{"formula": "crednerite (MnCuO₂)", "case": "double counting: following, bands: pbesol, kelvin: 600, wavelength: 633", "xc": "PBEsol+DMFT at 600 K with no U on the anions, paramagnetic, at long wavelengths", "DMFT refractive index n in the long-wavelength limit": 2.77}